First-principles data

rVV10 predicts that hexagonal NbVS4 (space group P-6m2) has a D(E) averaged from about 0.4 eV below to about 0.4 eV above E_F of 0.567 states/eV per atom, a spin polarisation near the Fermi level of -13.04 % and a largest atomic spin magnetic moment of 0.893 μB. optB88-vdW predicts that cubic SnPbNb6 (space group Pm-3) (remark: doubtful) has a D(E) averaged from about 0.4 eV below to about 0.4 eV above E_F of 1.062 states/eV per atom. r2SCAN meta-GGA predicts that rhombohedral NiRu (space group R-3m) has a D(E) averaged from about 0.4 eV below to about 0.4 eV above E_F of 1.302 states/eV per atom. DFT (PBE) gives orthorhombic WSiGe (space group Pmmn) a D(E) averaged from about 0.4 eV below to about 0.4 eV above E_F of 0.221 states/eV per atom.